DFT results

clean (110) facet of W, tetrakis(dimethylamido)hafnium adsorbed on a full inhibitor layer of bis(dimethylamino)dimethylsilane (bound by SiMe2(NMe2)2 → SiC4H12N* + C2H6N*; 1.3 per nm²), less one molecule per cell,, A = 1.48 nm² per cell by r2SCAN+rVV10 (remark: not checked against measurements) -> E_ads of the molecule (negative = bound) -2.44 eV